{"formula": "reconstructed bare m-HfO2 (001), with O swapped for 2 F at 0.9 nm⁻²", "case": "recoil ejection of HfF from the surface, whole HfF group kicked away from the surface along its normal, ligands shared with neighbours included, 6 Hf-O and 1 F-Hf surface bonds, Hf 1.42 Å below the topmost atom, 1.06 nm² slab cell at 0 K", "xc": "HSE06 on r²SCAN geometries", "remark": "not checked against measurements", "energy to remove a neutral HfF fragment to infinity without any relaxation [eV]": 22.94}